DFT results

crystal	symmetry	theory	remark	E_form [eV atom⁻¹]
Ag2LiNaCl4	Pmm2	DFT (PBE)	-	-1.16
GeBi2Se2Te2	R3m	r²SCAN+rVV10	doubtful: it includes the strain energy of another functional's geometry	-0.28